SevenNet-l3i5 (machine-learned potential) run on In2GaNAs2 [P3m1, no. 156] finished: shear modulus (Hill average) = 21.66 GPa, Young's modulus (Hill average) = 57.36 GPa, elastic constant C11 = 77.72 GPa, elastic constant C12 = 36.31 GPa, elastic constant C13 = 36.77 GPa, elastic constant C33 = 124.5 GPa
PET-OMat-S+D3(BJ) (machine-learned potential) run on BeZn3S2TeSe [Amm2, no. 38] finished: shear modulus (Hill average) = 33.25 GPa, Young's modulus (Hill average) = 85.70 GPa, highest zone-centre vibration of the computed cell = 512.3 cm⁻¹, energy of mixing from BeZn3S2Se2 and BeZn3S2Te2 in the Amm2 structure = -12.83 meV/atom, Poisson's ratio (Hill average) = 0.289, longitudinal speed of sound in a polycrystal = 4.849 km/s
MACE-MPA-0 (machine-learned potential) run on ordered In0.4Ga0.6As0.6Sb0.4 [R3m, no. 160] finished: shear modulus (Hill average) = 21.23 GPa, Young's modulus (Hill average) = 55.33 GPa, elastic constant C11 = 78.65 GPa, elastic constant C12 = 31.05 GPa, elastic constant C13 = 27.17 GPa, elastic constant C33 = 93.90 GPa
PET-OMAD-S (machine-learned potential) run on Li3Bi (trilithium bismuthide) [Immm, no. 71] finished: shear modulus (Hill average) = 19.17 GPa, Young's modulus (Hill average) = 46.72 GPa, highest zone-centre vibration of the computed cell = 373.2 cm⁻¹, Poisson's ratio (Hill average) = 0.219, longitudinal speed of sound in a polycrystal = 3.203 km/s, transverse speed of sound in a polycrystal = 1.922 km/s
PET-OMAD-S (machine-learned potential) run on ordered Al0.5In0.5P [Cm, no. 8] finished: shear modulus (Hill average) = 34.15 GPa, Young's modulus (Hill average) = 88.74 GPa, highest zone-centre vibration of the computed cell = 415.7 cm⁻¹, energy of mixing from InP and AlP in the P63mc structure = 14.62 meV/atom, Poisson's ratio (Hill average) = 0.299, Vickers hardness (empirical estimate) = 5.157 GPa
PET-OMAD-S (machine-learned potential) run on Sc3CuIn3Si2 [P-62m, no. 189] finished: shear modulus (Hill average) = 42.00 GPa, Young's modulus (Hill average) = 109.2 GPa, elastic constant C11 = 142.9 GPa, elastic constant C12 = 80.11 GPa, elastic constant C13 = 59.31 GPa, elastic constant C33 = 140.2 GPa
MACE-MPA-0 (machine-learned potential) run on Sr2Pd3Ge [R-3m, no. 166] finished: shear modulus (Hill average) = 28.06 GPa, Young's modulus (Hill average) = 74.23 GPa, elastic constant C11 = 116.1 GPa, elastic constant C12 = 38.78 GPa, elastic constant C13 = 47.65 GPa, elastic constant C33 = 130.4 GPa
PET-OMAD-S (machine-learned potential) run on VWCN [Pmn2_1, no. 31] finished: shear modulus (Hill average) = 236.2 GPa, Young's modulus (Hill average) = 574.3 GPa, Poisson's ratio (Hill average) = 0.216, longitudinal speed of sound in a polycrystal = 7.528 km/s, transverse speed of sound in a polycrystal = 4.532 km/s, elastic Debye temperature = 706.7 K
PET-MAD-S 1.6 (machine-learned potential) run on Cs2AcLaSeS3 [Pm, no. 6] finished: shear modulus (Hill average) = 24.33 GPa, Young's modulus (Hill average) = 60.03 GPa, highest zone-centre vibration of the computed cell = 279.2 cm⁻¹, energy of mixing from Cs2AcLaS4 and Cs2AcLaSe4 in the P2/m structure = 2.098 meV/atom, Poisson's ratio (Hill average) = 0.233, longitudinal speed of sound in a polycrystal = 3.786 km/s
PET-MAD-S 1.6 (machine-learned potential) run on ScAu3Al2 [P4/mmm, no. 123] finished: shear modulus (Hill average) = 24.24 GPa, Young's modulus (Hill average) = 67.80 GPa, elastic constant C11 = 121.5 GPa, elastic constant C12 = 100.5 GPa, elastic constant C13 = 98.33 GPa, elastic constant C33 = 179.9 GPa
PET-OMAD-S (machine-learned potential) run on SrCu2SiS4 [I-42m, no. 121] finished: shear modulus (Hill average) = 21.47 GPa, Young's modulus (Hill average) = 57.75 GPa, elastic constant C11 = 117.5 GPa, elastic constant C12 = 71.52 GPa, elastic constant C13 = 54.19 GPa, elastic constant C33 = 52.47 GPa
PET-MAD-S 1.6 (machine-learned potential) run on stannite Ag2ZnSnTe4 finished: shear modulus (Hill average) = 15.24 GPa, Young's modulus (Hill average) = 40.89 GPa, elastic constant C11 = 52.75 GPa, elastic constant C12 = 36.80 GPa, elastic constant C13 = 36.79 GPa, elastic constant C33 = 61.78 GPa